Simulation summary

CrTaC₂ in R3̄m / HSE06 hybrid DFT / near-Fermi-level density of states (DOS, window half-width ≈ 0.4 eV) 0.179 states/eV per atom / degree of spin polarisation around EF 18.70 % / max. atomic spin moment ms 2.608 Bohr magnetons